DFT results

[r2SCAN+rVV10] (101) surface of α-cristobalite SiO₂ with 4.9 Q³ silanols/nm², band of the N-H stretch of NH bonded to N and Ru (one mode per cell) at the reacting site after the step O-Ru(EtCp)* + N2H4 → O-Ru(NHNH2)* + EtCpH (earlier: Ru(EtCp)(dmpd) binds at O-H and loses dmpd as Hdmpd; dmpd = 2,4-dimethylpentadienyl), lateral cell size 1.6 nm² (remark: not checked against measurements; the product may have lower forms): infrared intensity per cell for polarization perpendicular to the surface = 1.1 km/mol